Computed values

## Si(110) covered with hydrogen except at the reacting site, band of the Ge-Si stretch of SiH2 bonded to Cl and Ge (one mode per cell) at the reacting site before the step SiH2Cl* → SiH* + HCl(g) (at two bonded surface atoms (Ge-SiH2Cl and Ge-H)), 1.3 nm² cell
rev-vdW-DF2 results
mean bond distance of the stretching bonds: 2.405 angstrom

## (10-10) surface of AlN with one NH$_2$ group bonded to each outermost aluminum and one hydrogen atom to each outermost nitrogen, band of the Al-N stretch of NH2 bonded to Al (mixed with the rock of NH2 bonded to Al; motion of the slab's own bonds; 5 modes per cell) at the reacting site after the step N-H* + MoO2Cl2 → N-MoO2Cl* + HCl, 0.9 nm² cell
GGA-PBEsol results
remark: the product may have lower forms
mean bond distance of the stretching bonds: 1.835 angstrom

## alpha-cristobalite SiO$_2$ (101) surface carrying 4.9 × 10¹⁴ single silanols/cm², band of the O-H stretch of OH bonded to Hf and Si (one mode per cell) at the reacting site before the step Hf-O-H* + Hf(NMe2)4 → Hf-O-Hf(NMe2)3* + HNMe2 (earlier: HfCl4 binds at O-H and loses Cl as HCl, then H2O replaces the grafted group's Cl with OH, releasing HCl (three times)), 1.6 nm² cell
r²SCAN+rVV10 results
mean bond distance of the stretching bonds: 0.969 angstrom
Cartesian interatomic force constant along the bond: 46.2 eV/Å²

## NH$_2$/NH-terminated β-Si$_3$N$_4$(10-10) (4.5 NH$_2$ nm⁻², 4.5 NH nm⁻²), band of the N-H stretch of NH bonded to two Si (2 modes per cell) at the reacting site after the step N-H* + HfCl4 → N-HfCl3* + HCl, 1.3 nm² cell
r²SCAN+rVV10 results
remark: the product may have lower forms
mean bond distance of the stretching bonds: 1.010 angstrom
Cartesian interatomic force constant along the bond: 42.5 eV/Å²

## a-InGaZnO$_4$ with 6.9 surface OH sites per nm², band of the C-N stretch of NH bonded to C and Si (mixed with the rock of CH3 bonded to C; Si-N stretch of NH bonded to C and Si; one mode per cell) at the reacting site before the step O-H* + O-SiH2(NHtBu)* → (O)2SiH2* + tBuNH2 (earlier: SiH2(NHtBu)2 binds at O-H and loses NHtBu as tBuNH2), 1.2 nm² cell
r²SCAN+rVV10 results
remark: one small patch, and a learned potential made the glass
mean bond distance of the stretching bonds: 1.481 angstrom
Cartesian interatomic force constant along the bond: 15.1 eV/Å²
weight of the assigned motion in the band: 39 %

## clean (110) surface of molybdenum, band of the antisymmetric Si-C stretch of CH3 bonded to Mo and Si (one mode per cell) at the reacting site after the step SiHMe3 → SiMe3* + H*, 1.1 nm² cell
rev-vdW-DF2 results
remark: the product may have lower forms
mean bond distance of the stretching bonds: 1.928 angstrom

## GaAs(110), with one OH on each top Ga and one H on each top As, band of the O-H stretch of hydrogen-bonded OH bonded to Ga (one mode per cell) at the reacting site after the step O-H* + MoO2Cl2 → O-MoO2Cl* + HCl, 1.4 nm² cell
rev-vdW-DF2 results
remark: the product may have lower forms
mean bond distance of the stretching bonds: 0.982 angstrom

## clean (111) surface of rhodium, band of the antisymmetric Rh-O stretch of O bonded to C and three Rh (mixed with the skeletal bend at Rh bonded to O and 9 Rh; 2 modes per cell) at the reacting site before the step OMe* → O* + CH3* (earlier: OMe is adsorbed alone), 1.0 nm² cell
rev-vdW-DF2 results
mean bond distance of the stretching bonds: 2.134 angstrom

## TiN(111) terminated by a full O layer in the next N positions, with H bound to one O in three, band of the antisymmetric Ti-O stretch of O bonded to Si and three Ti (2 modes per cell) at the reacting site after the step O-H* + SiMe3(NMe2) → O-SiMe3* + HNMe2, 0.9 nm² cell
GGA-PBEsol results
remark: an idealized termination; the product may have lower forms
mean bond distance of the stretching bonds: 2.167 angstrom

## MgO(111) with a bridging OH density of 13.1 nm⁻², band of the Mo-O stretch of O bonded to three Mg and Mo (mixed with the symmetric Mg-O stretch of O bonded to three Mg and Mo; skeletal bend at Mg bonded to six O; one mode per cell) at the reacting site after the step O-H* + MoO2Cl2 → O-MoO2Cl* + HCl, 0.9 nm² cell
rev-vdW-DF2 results
remark: the product may have lower forms
mean bond distance of the stretching bonds: 1.859 angstrom

## hydroxyl-covered (0001) face of alpha-Al$_2$O$_3$ with 15.3 bridged OH groups/nm², band of the antisymmetric C-H stretch of CH3 bonded to C (mixed with the antisymmetric C-H stretch of CH2 bonded to C and Zn; 2 modes per cell) at the reacting site after the step O-SiMe3* + ZnEt2 → O-ZnEt* + SiMe3Et (earlier: SiMe3(NMe2) binds at O-H and loses NMe2 as HNMe2), 1.4 nm² cell
r²SCAN+rVV10 results
remark: the product may have lower forms
mean bond distance of the stretching bonds: 1.097 angstrom
Cartesian interatomic force constant along the bond: 28.6 eV/Å²
weight of the assigned motion in the band: 76 %

## clean (111) surface of aluminum, band of the C-O stretch of CO bonded to Mo (the higher in wavenumber of 2 such; one mode per cell) at the reacting site after the step Mo(CO)6 → Mo(CO)5* + CO*, 1.1 nm² cell
r²SCAN+rVV10 results
remark: the product may have lower forms
mean bond distance of the stretching bonds: 1.148 angstrom
Cartesian interatomic force constant along the bond: 101.6 eV/Å²

## H-terminated Ge(111) (one H per surface Ge atom), band of the Ge-Si stretch of Si bonded to three C and Ge (mixed with the skeletal bend at Si bonded to three C and Ge; one mode per cell) at the reacting site after the step Ge-H* + SiMe3(NMe2) → Ge-SiMe3* + HNMe2, 1.2 nm² cell
r²SCAN+rVV10 results
remark: the product may have lower forms
mean bond distance of the stretching bonds: 2.411 angstrom
Cartesian interatomic force constant along the bond: 7.5 eV/Å²
weight of the assigned motion in the band: 61 %

## clean (111) surface of iridium, band of the C-C stretch of CH bonded to two C and Ir (mixed with the skeletal bend at Ir bonded to two C and 9 Ir; the 3rd highest in wavenumber of 3 such; one mode per cell) at the reacting site after the step RuCp2 → Ru(C5H5)* + C5H5*, 1.0 nm² cell
r²SCAN+rVV10 results
remark: the product may have lower forms
mean bond distance of the stretching bonds: 1.477 angstrom
Cartesian interatomic force constant along the bond: 21.2 eV/Å²
weight of the assigned motion in the band: 58 %

## clean (0001) surface of ruthenium, band of the C-C stretch of CH bonded to two C and Ru (mixed with the bend of CH bonded to two C and Ru; the highest in wavenumber of 4 such; one mode per cell) at the reacting site after the step C5H5* → C5H4* + H* (earlier: Cp is adsorbed alone), 1.0 nm² cell
r²SCAN+rVV10 results
remark: the product may have lower forms
mean bond distance of the stretching bonds: 1.416 angstrom
Cartesian interatomic force constant along the bond: 28.6 eV/Å²
weight of the assigned motion in the band: 56 %

## clean (0001) surface of cobalt, band of the antisymmetric Mo-Cl stretch of Cl bonded to Co and Mo (one mode per cell) at the reacting site after the step MoCl5 → MoCl4* + Cl*, 0.8 nm² cell
rev-vdW-DF2 results
remark: the product may have lower forms
mean bond distance of the stretching bonds: 2.402 angstrom

## amorphous HfO2 with 6.7 OH per nm², band of the antisymmetric C-H stretch of CH3 bonded to Si (6 modes per cell) at the reacting site after the step O-H* + SiMe3(NMe2) → O-SiMe3* + HNMe2, 1.2 nm² cell
GGA-PBEsol results
remark: one small patch, and a learned potential made the glass; the product may have lower forms
mean bond distance of the stretching bonds: 1.105 angstrom